hexagonal close-packed Ru was studied in DFT-PBE, where its N(E) within ~0.2 eV of E$_F$ equals 0.814 states/eV per atom and its average Fermi velocity equals 6.848 10⁵ m/s.

Ni2GeSi [Pmn21] (+2% biaxial strain in the (010) plane) was studied in SCAN, where its N(E) within ~0.2 eV of E$_F$ equals 0.274 states/eV per atom.

Pt$_3$PdSi$_4$ [Pm, no. 6] (-1.5% strain applied along the [100] axis) was studied in DFT-PBEsol, where its N(E) within ~0.2 eV of E$_F$ equals 0.230 states/eV per atom, its energy relative to the unstrained structure equals 1.920 meV per atom and its σ$_{uniaxial}$ (tensile > 0) equals -3.147 GPa.

SnSF$_2$ [P4/mmm, no. 123] was studied in DFT (r2SCAN), where its N(E) within ~0.2 eV of E$_F$ equals 0.737 states/eV per atom, its average Fermi velocity equals 1.604 10⁵ m/s, its G$_{VRH}$ equals 38.15 GPa, its VRH Young's modulus equals 96.74 GPa, its stiffness matrix element C11 equals 198.1 GPa and its stiffness matrix element C12 equals 8.31 GPa.

Ti5Al2C3 [R-3m] (+1% uniaxial strain along [0001]) was studied in DFT-PBEsol, where its N(E) within ~0.2 eV of E$_F$ equals 0.320 states/eV per atom.

Within DFT-PBE, AuCuSn$_2$ [P-3m1, no. 164] (-1.2% strain applied along the [0001] axis) is found to have a N(E) within ~0.2 eV of E$_F$ of 0.336 states/eV per atom, an average Fermi velocity of 11.30 10⁵ m/s, an energy relative to the unstrained structure of 1.177 meV per atom and a σ$_{uniaxial}$ (tensile > 0) of -1.367 GPa.

Within DFT (r2SCAN), HfMoN2 [P-3m1] (+0.8% biaxial strain in the (11-20) plane) is found to have a N(E) within ~0.2 eV of E$_F$ of 0.278 states/eV per atom, an average Fermi velocity of 3.888 10⁵ m/s, an energy relative to the unstrained structure of 2.790 meV per atom and a mean in-plane stress σ$_∥$ (positive = tensile) of 5.240 GPa.

CoPt3Cu2 [P3m1] (-1.5% biaxial strain in the (11-20) plane) was studied in revPBE, where its N(E) within ~0.2 eV of E$_F$ equals 0.717 states/eV per atom, its electron spin polarization in an energy window around E$_F$ equals -41.29 % and its maximum site-projected spin moment equals 1.851 Bohr magnetons.

Within DFT-PBEsol, L10 TiGa (+1.2% strain applied along the [001] axis) is found to have a N(E) within ~0.2 eV of E$_F$ of 0.705 states/eV per atom, an average Fermi velocity of 4.196 10⁵ m/s, an energy relative to the unstrained structure of 0.807 meV per atom and a σ$_{uniaxial}$ (tensile > 0) of 1.608 GPa.

Within r2SCAN+rVV10, Fe$_4$SbAs [P4mm, no. 99] is found to have a N(E) within ~0.2 eV of E$_F$ of 0.711 states/eV per atom, an electron spin polarization in an energy window around E$_F$ of -43.23 % and a maximum site-projected spin moment of 2.777 Bohr magnetons.

Li4CaCdSn2 [R-3m] (on the lattice of Li4CaCdGe2) was studied in PBE+rVV10L, where its N(E) within ~0.2 eV of E$_F$ equals 0.210 states/eV per atom.

LaGa2 [P6/mmm] (on the lattice of LaCu2) was studied in DFT-PBE, where its N(E) within ~0.2 eV of E$_F$ equals 0.603 states/eV per atom and its average Fermi velocity equals 4.532 10⁵ m/s.

Within DFT (r2SCAN), SiC [P-6m2, no. 187] is found to have a N(E) within ~0.2 eV of E$_F$ of 0.270 states/eV per atom and an average Fermi velocity of 11.40 10⁵ m/s.

L11 PtCu [R-3m] was studied in SCAN, where its N(E) within ~0.2 eV of E$_F$ equals 0.393 states/eV per atom and its average Fermi velocity equals 7.873 10⁵ m/s.

Within DFT-PBE, SnCSi$_6$ [R3m, no. 160] (remark: doubtful) is found to have a N(E) within ~0.2 eV of E$_F$ of 0.088 states/eV per atom.

Within WC, B1 BeTe is found to have a N(E) within ~0.2 eV of E$_F$ of 0.296 states/eV per atom and an average Fermi velocity of 6.862 10⁵ m/s.

SnSi$_2$ [I4/mmm, no. 139] was studied in DFT (r2SCAN), where its N(E) within ~0.2 eV of E$_F$ equals 0.453 states/eV per atom, its average Fermi velocity equals 12.44 10⁵ m/s and its relative energy E$_{rel}$ (reference: P3m1 structure) equals 401.1 meV per atom.

CrNiTe$_2$ [R3m, no. 160] was studied in BLYP (remark: doubtful), where its N(E) within ~0.2 eV of E$_F$ equals 0.859 states/eV per atom, its average Fermi velocity equals 3.218 10⁵ m/s, its electron spin polarization in an energy window around E$_F$ equals 59.39 % and its maximum site-projected spin moment equals 3.794 Bohr magnetons.

Within DFT-PBE, GdRuNiSi$_2$ [I-4m2, no. 119] is found to have a N(E) within ~0.2 eV of E$_F$ of 0.525 states/eV per atom, an electron spin polarization in an energy window around E$_F$ of 1.16 % and a maximum site-projected spin moment of 6.802 Bohr magnetons.

Within PBE+SOC, Sn$_3$SiGe$_4$ [Amm2, no. 38] (+0.8% strain applied along the [001] axis) is found to have a N(E) within ~0.2 eV of E$_F$ of 0.091 states/eV per atom.

Ti$_4$GeSi$_3$ [R3, no. 146] was studied in DFT (LDA), where its N(E) within ~0.2 eV of E$_F$ equals 0.713 states/eV per atom.

Nb$_4$CrCN$_4$ [R3m, no. 160] was studied in DFT-PBE, where its N(E) within ~0.2 eV of E$_F$ equals 0.427 states/eV per atom, its electron spin polarization in an energy window around E$_F$ equals -11.40 % and its maximum site-projected spin moment equals 2.063 Bohr magnetons.

Within PBE+D4, InBP$_2$ [R3m, no. 160] (under biaxial strain of -2.4% in the (0001) plane) is found to have a N(E) within ~0.2 eV of E$_F$ of 0.152 states/eV per atom and an average Fermi velocity of 3.945 10⁵ m/s.

Within DFT-PBE, HfPtSi$_2$ [Pmn2$_1$, no. 31] is found to have a N(E) within ~0.2 eV of E$_F$ of 0.289 states/eV per atom.

Within DFT-PBEsol, MnNiP [P-62m, no. 189] (under biaxial strain of -1.6% in the (11-20) plane) is found to have a N(E) within ~0.2 eV of E$_F$ of 0.632 states/eV per atom, an electron spin polarization in an energy window around E$_F$ of -65.32 %, a maximum site-projected spin moment of 2.233 Bohr magnetons, an energy relative to the unstrained structure of 6.038 meV per atom and a mean in-plane stress σ$_∥$ (positive = tensile) of -5.316 GPa.

TaAl [Cmmm, no. 65] was studied in DFT-PBEsol, where its N(E) within ~0.2 eV of E$_F$ equals 0.455 states/eV per atom.

Pb$_2$GeSn [P-4m2, no. 115] was studied in DFT-PBEsol, where its N(E) within ~0.2 eV of E$_F$ equals 0.206 states/eV per atom and its average Fermi velocity equals 6.595 10⁵ m/s.

C15 Laves phase BaPd$_2$ [Fd-3m, no. 227] was studied in DFT (LDA) (remark: doubtful), where its N(E) within ~0.2 eV of E$_F$ equals 0.213 states/eV per atom.

CoPt$_2$NiAl$_4$ [Pm, no. 6] was studied in DFT (LDA), where its N(E) within ~0.2 eV of E$_F$ equals 0.420 states/eV per atom.

Within DFT-PBEsol, Pt$_2$Ag$_2$AlAs [P4mm, no. 99] (under biaxial strain of +1% in the (100) plane) is found to have a N(E) within ~0.2 eV of E$_F$ of 0.546 states/eV per atom, an energy relative to the unstrained structure of 1.002 meV per atom and a mean in-plane stress σ$_∥$ (positive = tensile) of 1.019 GPa.

Within vdW-DF-cx, CsHgMoS$_4$ [F-43m, no. 216] is found to have a N(E) within ~0.2 eV of E$_F$ of 0.593 states/eV per atom.

Pb$_2$Ge$_5$C [P3m1, no. 156] was studied in DFT-PBEsol, where its N(E) within ~0.2 eV of E$_F$ equals 0.299 states/eV per atom.